monoclinic HfO2 in P21/c, Lu on Hf's site next to Ta on Hf's site, charge -1, spin 1/2, about C1 symmetry, nucleus: O with 3 Hf at 2.11 to 2.27 Å and 1 Ta at 2.20 Å, 2.2 Å from the atom with the most spin
functional: HSE06
¹⁷O A-tensor eigenvalue of smallest magnitude: 3.49 MHz
intermediate-magnitude principal value of the ¹⁷O hyperfine tensor: 5.37 MHz
largest-magnitude principal value of the ¹⁷O hyperfine tensor: -7.46 MHz
core-polarization contribution to the ¹⁷O isotropic hyperfine coupling constant: 1.62 MHz

corundum (Al2O3), Ga–Y defect pair (Ga_Al–Y_Al), charge +1, spin 1/2, about C1 symmetry, nucleus: O with 2 Al at 1.86 to 1.94 Å, 1 Ga at 1.94 Å and 1 Y at 2.13 Å, 2.32 Å from the atom with the most spin
functional: HSE06
¹⁷O A-tensor eigenvalue of smallest magnitude: -6.89 MHz
intermediate-magnitude principal value of the ¹⁷O hyperfine tensor: -7.27 MHz
largest-magnitude principal value of the ¹⁷O hyperfine tensor: -75.3 MHz
core-polarization contribution to the ¹⁷O isotropic hyperfine coupling constant: 18.6 MHz